Simulation summary

Task: estimate the r2SCAN+rVV10 result for C₃H₁₅Cl₃MnNO₃P (space group P2₁).
Answer: quadrupole coupling size (Mn) 6.70 MHz, highest NQR line (Mn) 1.78 MHz, field gradient Vzz (P) 2.84 ×10²¹ V/m² and field gradient's asymmetry (P) 0.92

Q: What does r2SCAN give for intermetallic La₄Ir (space group I4₁/amd)?
A: The shear modulus is 16.2 GPa, the Young's modulus is 42.2 GPa, the Poisson ratio is 0.30, the density is 7.04 g/cm³, the hydrostatic bulk modulus is 35.5 GPa and the universal anisotropy index is 0.07.

Task: estimate the r2SCAN result for intermetallic YNi₄Cd (space group F4̄3m).
Answer: plasma frequency 3.38 eV, rms Fermi velocity 3.60 ×10⁵ m/s, resistivity times mean free path 16.4 ×10⁻¹⁶ Ω m² and spin polarisation of current -30 %

Q: What does r2SCAN give for La5Mg2Sn (space group I4/mmm)?
A: The mean Bader charge (La) is 0.55 e, the mean Bader charge (Mg) is -0.42 e and the mean Bader charge (Sn) is -1.92 e.

Task: estimate the r2SCAN+U shifted to the HSE06 gap result for CaMnP2O7 (space group P-1).
Answer: refractive index at 589 nm (nearly perpendicular to the ac plane) 1.68, refractive index at 589 nm (at 4° from a) 1.69 and refractive index at 589 nm (at 9° from c) 1.70

Q: What does r2SCAN give for intermetallic CuZnGa₃ (space group P1̄)?
A: The resistivity times mean free path along worst axis is 20.2 ×10⁻¹⁶ Ω m².

Task: estimate the r2SCAN+U result for Cr3O(PO4)3 (space group P21/m).
Answer: mean Bader charge (Cr) 2.08 e, mean Bader charge (P) 3.90 e and mean Bader charge (O) -1.38 e

Q: What does r2SCAN give for Ti4MoTe4 (space group I4/m)?
A: The states at the Fermi level is 0.23 per eV per atom.

Task: estimate the r2SCAN result for potassium manganese iridium phosphide (KMnIrP₂) (space group I4̄m2).
Answer: magnetisation 0.22 T and spin polarisation at Fermi level -19 %

Q: What does r2SCAN+rVV10 give for SmTe2 (space group P4/nmm)?
A: The states at the Fermi level is 0.18 per eV per atom.

Task: estimate the r2SCAN+rVV10 result for Na2Hf2SnTe6 (space group C2/m).
Answer: electrons per atom (filled shells, Te 5p) 4.6 and band centre from the valence band top (filled shells, Te 5p) -2.49 eV

Task: estimate the r2SCAN result for intermetallic La₂Pd₂Al₃ (space group C2/m).
Answer: electrons per atom (filled shells, Al 3p) 2.1 and band centre from the Fermi level (filled shells, Al 3p) -2.68 eV

Q: What does r2SCAN give for intermetallic BaFeGa₃ (space group Pm3̄m)?
A: The formation energy is -0.31 eV/atom.

Q: What does HSE06 give for Sr₂Ga₂F₁₀·H₂O (space group Cmce)?
A: The computed least direct gap is 8.14 eV and the computed band gap with spin-orbit coupling is 8.14 eV.

Task: estimate the r2SCAN result for bismuth vanadium oxide (Bi₂₅VO₄₀) (space group C2).
Answer: field gradient Vzz (V) 0.153 ×10²¹ V/m², field gradient's asymmetry (V) 0.86, quadrupole coupling size (V) 0.192 MHz and highest NQR line (V) 0.038 MHz

Task: estimate the r2SCAN result for AgI3O8 (space group I-4).
Answer: mean Bader charge (Ag) 0.77 e, mean Bader charge (I) 2.70 e and mean Bader charge (O) -1.11 e